DFT results

Si(100)-(2×1), with one Cl on each dimer atom, recoil ejection of Cl from the surface, kick along the outward normal to the Cl atom, which has 1 Cl-Si bond to the surface and is outermost, 1.18 nm² cell at 0 K, one trajectory after a recoil of 5.107 eV
functional: r2SCAN molecular dynamics
normal component of the Cl kinetic energy after 10.14 fs: 4.11 eV
normal component of the Cl kinetic energy after 22.52 fs: 2.72 eV
normal component of the Cl kinetic energy after 38.04 fs: 1.59 eV
normal component of the Cl kinetic energy after 58.66 fs: 0.83 eV
normal component of the Cl kinetic energy after 82.51 fs: 0.54 eV